DFT results

Q: What does transition-state theory on optB88-vdW//r²SCAN+rVV10 give for dicarbonyl(methylcyclopentadienyl)(nitrosyl)molybdenum adsorbed on TiN(111) + 1 ML O (next-layer N sites) + 1/3 ML H (on O) (0.93 nm² slab cell, gas phase at 10 Pa) (remark: not checked against measurements)?
A: The log10 of the equilibrium fractional coverage by the intact molecule at 250 °C, ignoring reactions is -5.1.

Q: What does transition-state theory on optB88-vdW//r²SCAN+rVV10 give for bis(acetylacetonato)dicarbonylruthenium adsorbed on a full inhibitor layer of (dimethylamino)trimethylsilane (bound by SiMe3(NMe2) + H* → SiC3H9* + C2H7N; 2.8 per nm²) on amorphous SiO2 film surface with an areal OH density of 4.1/nm² (1.45 nm² slab cell, gas phase at 10 Pa) (remark: not checked against measurements; one patch of a glass that a learned potential made; the slab has a lower form; with estimated vibrations)?
A: The log10 of the equilibrium fractional coverage by the intact molecule at 250 °C, ignoring reactions is -4.5.